| Compound | Symmetry | Theory | Calculated band gap [eV] |
|---|---|---|---|
| monoclinic Rb2Zn2Si8O19 | C2, monoclinic | HSE06 | 6.2 |
| tetragonal CoIn2Se4 | I-4, tetragonal | HSE06 | 2.2 |
| orthorhombic BaPdPtGa5 | Imm2, orthorhombic | r2SCAN | 0.0 |
| monoclinic YRuF6 | C2/m, monoclinic | HSE06 | 2.6 |
| orthorhombic SbP2O7 | Pna21, orthorhombic | HSE06 | 4.0 |
| SrAu6Si | R-3m | HSE06 | 0.0 |
| K2NHS2O7 | P21/c | HSE06 | 7.3 |
| orthorhombic Gd3CO2 | Immm, orthorhombic | HSE06 | 0.0 |
| rhombohedral AcPuSe2 | R-3m, rhombohedral | HSE06 | 0.0 |
| In2TaBr6 | P-1 | HSE06 | 1.2 |
| hexagonal Tl5Mg3Br12 | P-62m, hexagonal | r²SCAN+rVV10 | 0.0 |
| monoclinic PdPO4·H2O | C2/c, monoclinic | HSE06 | 2.8 |
| orthorhombic Mg4In3Bi | Pmma, orthorhombic | r2SCAN | 0.0 |
| monoclinic Sr2MgReN4 | P21/m, monoclinic | HSE06 | 0.7 |
| orthorhombic SrMnO2Br | Cmcm, orthorhombic | HSE06 | 4.9 |
| monoclinic Fr3PuF7 | Cm, monoclinic | r²SCAN+U | 2.4 |